DFT results

C_O near the a-SiO2/a-InGaZnO4 interface (model 2), z = 3.4 Å into amorphous InGaZnO4, with z = 0 at interface 2
functional: DFT (r2SCAN)
remark: one site in one model; the glass itself may hold the carrier; includes a wider rearrangement of the stack; an unsure charge correction; its depth differs with its charge; the same calculation in HSE06 missed its lab check
+6/+4 CTL referenced to the VBM of amorphous InGaZnO4: 1.44 eV

N on O's site near the interface of amorphous Al2O3 on amorphous InGaZnO4, 1.8 Å into the amorphous InGaZnO4 from interface 2, at a site bonded to 2 In + 2 Zn
functional: HISS
remark: one site in one model; a metastable level in HSE06; includes a wider rearrangement of the stack; not converged with the cell's size; the same calculation in HSE06 missed its lab check
+2/+1 CTL referenced to the VBM of amorphous InGaZnO4: 2.07 eV